First-principles data

HSE06 on r2SCAN geometries predicts that an O atom (bonded to 1 In and 2 Ga at 1.81 to 2.09 Å) in InGaZnO4 in the amorphous phase (defect-free, quenched sample 5) (remark: such values missed their lab check; a learned potential made the glass) has a ¹⁷O quadrupolar coupling constant C_Q of 5.63 MHz.

r2SCAN+rVV10 predicts that a free-standing (011) film of 8 cation layers cut from polar orthorhombic (Pca21) ZrO2 (polar axis c, with 1 × (OH⁻ added on the positive face and H⁺ added on the negative face) per 38 Å² cell) (remark: not checked against measurements) has an average nearest-neighbour bond length in cation plane 7 starting from the polarisation's positive face of 2.154 Å and an average nearest-neighbour bond length in cation plane 8 starting from the polarisation's positive face of 2.095 Å.

rev-vdW-DF2//r2SCAN+rVV10 gives the reaction Si-H* + MgCp2 → Si-Mg(C5H5)* + CpH (ligand exchange on a hydrogen-ended surface) on Si(100)-(2×1), with one H on each dimer atom (1.18 nm² cell) (remark: not checked against measurements) an adsorption energy prior to reaction, negative for binding of -0.47 eV, a ΔE_rxn from the separated reactants to the separated products of 0.51 eV, an E_rxn with the gaseous product still adsorbed, relative to the separated reactants of 0.18 eV and a desorption energy E_des (gaseous product) of 0.33 eV.

rev-vdW-DF2 predicts that Si in place of one Ti atom 2.8 Å below the Si/Ti-terminated C54-TiSi2(131) surface (axes a < b < c, Si relaxes off the site) (remark: this method missed its lab check on pure metals; metastable, as a structure with a displaced host atom lies lower) has an E_sub (Si replacing Ti, solid Si and Ti as references) of 3.59 eV and a segregation energy ΔE_seg referenced to a like site 4.6 Å beneath the surface (negative values favour this site) of -0.22 eV.